YFeGa (P4/nmm, no. 129), ε_biax = +2% in the (110) plane | GGA-PBEsol | R at 589 nm: 48.63 % | n(589 nm): 2.584 | n(193 nm): 1.591 | Im(ñ) at 193 nm: 1.890
KNiO6I (P312, no. 149) | HSE06 (remark: doubtful: two programs disagree under PBEsol) | R at 589 nm: 13.10 % | Im(ñ) at 589 nm: 0.000 | n(193 nm): 1.529
In4NAs3 (Pmm2, no. 25), using the In4NP3 cell parameters | GGA-PBEsol | R at 589 nm: 34.65 % | n(589 nm): 3.532 | Im(ñ) at 589 nm: 1.039 | n(193 nm): 1.396 | Im(ñ) at 193 nm: 2.455
PtNO2F6 (Cmmm), at 8 GPa | r²SCAN+D3(BJ) | R at 589 nm: 14.44 % | n(589 nm): 2.118 | Im(ñ) at 589 nm: 0.424 | n(193 nm): 2.217 | Im(ñ) at 193 nm: 0.783
W3AgO8 (C2/m, no. 12) | r²SCAN | R at 589 nm: 21.88 % | n(589 nm): 1.307 | Im(ñ) at 589 nm: 1.170 | n(193 nm): 1.370 | Im(ñ) at 193 nm: 0.863
MgHfYAg (P4mm, no. 99), using the MgHfZrAg cell parameters | revTPSS | R at 589 nm: 62.87 % | n(589 nm): 2.736 | Im(ñ) at 589 nm: 3.939 | n(193 nm): 1.077 | Im(ñ) at 193 nm: 1.779
CaYSe2 (R-3m, no. 166), ε_biax = +4.5% in the (0001) plane | GGA-PBEsol | R at 589 nm: 9.234 % | n(589 nm): 1.698 | Im(ñ) at 589 nm: 0.451 | n(193 nm): 1.968 | Im(ñ) at 193 nm: 2.038
PbSn2ZnTe4 (Pmm2) | r²SCAN | R at 589 nm: 53.61 % | n(589 nm): 4.649 | Im(ñ) at 589 nm: 2.859 | n(193 nm): 1.185 | Im(ñ) at 193 nm: 1.889
Pt2Ge2SSe3 (I4/mmm, no. 139), P = 4 GPa | GGA-PBEsol | R at 589 nm: 68.15 % | n(589 nm): 2.721 | Im(ñ) at 589 nm: 4.509 | n(193 nm): 1.117 | Im(ñ) at 193 nm: 1.833
MgCdB4 (Pmmm, no. 47) | GGA-PBEsol | R at 589 nm: 69.26 % | n(589 nm): 1.013 | Im(ñ) at 589 nm: 3.022 | n(193 nm): 3.262 | Im(ñ) at 193 nm: 1.643
YSc2Au3 (P4/mmm, no. 123) | LAK | R at 589 nm: 38.85 % | n(589 nm): 1.567 | Im(ñ) at 589 nm: 1.913 | n(193 nm): 1.471 | Im(ñ) at 193 nm: 2.295
TaPd7 (C2/m, no. 12) | r²SCAN-L | R at 589 nm: 64.80 % | n(589 nm): 3.494 | Im(ñ) at 589 nm: 4.417 | n(193 nm): 0.924 | Im(ñ) at 193 nm: 1.847
ThCuPO (P4/nmm), -2% biaxial strain in the (110) plane | GGA-PBEsol | R at 589 nm: 42.85 % | n(589 nm): 4.341 | Im(ñ) at 589 nm: 1.363 | n(193 nm): 2.640 | Im(ñ) at 193 nm: 2.087
Zr2S3 (C2/m, no. 12), under uniaxial strain of -1.5% in the [100] direction | r²SCAN | R at 589 nm: 32.60 % | n(589 nm): 1.411 | Im(ñ) at 589 nm: 1.600 | n(193 nm): 2.274 | Im(ñ) at 193 nm: 1.705
Sr2HgGe (Fm-3m, no. 225) | GGA-PBEsol | R at 589 nm: 61.30 % | n(589 nm): 2.706
Ti4FeAl5 (P4/mmm, no. 123) | r²SCAN | R at 589 nm: 49.38 % | n(589 nm): 3.226 | Im(ñ) at 589 nm: 2.763 | n(193 nm): 2.041 | Im(ñ) at 193 nm: 2.575
HgGeSe (P2_1/m, no. 11) | r²SCAN (remark: doubtful: it relaxed to a cell whose proportions differ from the given one's by over 8%) | R at 589 nm: 49.40 % | n(589 nm): 4.128 | Im(ñ) at 589 nm: 2.517 | n(193 nm): 0.996 | Im(ñ) at 193 nm: 1.972
Sb2Te3 (I4_1md, no. 109) | v2-sregTM | R at 589 nm: 57.09 % | n(589 nm): 4.811 | Im(ñ) at 589 nm: 3.329 | n(193 nm): 1.002 | Im(ñ) at 193 nm: 1.777; vs measured: Sb2Te3 (trigonal, R-3m): refractive index 9
SbRuO3 (Pm-3m, no. 221) | BEEF-vdW (remark: doubtful) | R at 589 nm: 51.73 % | n(589 nm): 1.528 | Im(ñ) at 589 nm: 2.504
B2 TiRu, under uniaxial strain of -1.5% in the [111] direction | r²SCAN | R at 589 nm: 59.46 % | Im(ñ) at 589 nm: 3.376 | n(193 nm): 0.856
BaNiCl6 (R-3m), at 4 GPa | BEEF-vdW | R at 589 nm: 25.67 % | n(589 nm): 1.452 | Im(ñ) at 589 nm: 1.342 | n(193 nm): 2.140 | Im(ñ) at 193 nm: 0.201
simple cubic P | r²SCAN+D3(BJ) (remark: doubtful: the k-mesh, or the interpolation on it, may be too coarse) | R at 589 nm: 85.27 % | n(589 nm): 1.078 | Im(ñ) at 589 nm: 4.996 | n(193 nm): 1.920 | Im(ñ) at 193 nm: 2.477; vs measured: P (white, I-43m): refractive index 2.093 (at 657 nm)
RhSeSO8 (Cm, no. 8) | rev-vdW-DF2 | R at 589 nm: 15.16 % | n(589 nm): 2.246 | Im(ñ) at 589 nm: 0.231 | n(193 nm): 1.455 | Im(ñ) at 193 nm: 0.722
MnP-type MoAs | r²SCAN | R at 589 nm: 45.95 % | n(589 nm): 3.253 | n(193 nm): 2.081 | Im(ñ) at 193 nm: 2.702